r²SCAN+rVV10 gives Na2PbHfCl8 [P2/m] a distance to the next valence band of 0.79 eV.